First-principles data

Crystal & System & Method & Remark & Result \\
\hline
clean monoclinic ZrO2(-111) surface & I atom (bonded to Hf, and to Zr of the surface; I-Hf 2.95 Å, I-surface Zr 3.06 Å) of intact adsorbed HfI4, adsorption density 0.75 nm⁻² & r2SCAN on r2SCAN+rVV10 geometries & - & Bader charge of I (ground state) -0.58 e; Bader charge of I (with the core hole, counting its charge) 0.06 e; adsorbate's gain of Bader electrons with the core hole (which overstates the charge transfer) 0.21 \\
bare Co(0001) & I atom (bonded to 3 Co of the surface; one of 4 alike) of reacted SiI4 (split into Si (on Co) and 4 × I (on Co)), coverage 1.19 per nm² & r2SCAN on r2SCAN+rVV10 geometries & other products may be lower & Bader charge of I (ground state) -0.31 e; Bader charge of I (with the core hole, counting its charge) 0.03 e; adsorbate's gain of Bader electrons with the core hole (which overstates the charge transfer) 0.78; range of the initial-state I 3d5/2 shifts over the like atoms (highest less lowest) 0.23 eV \\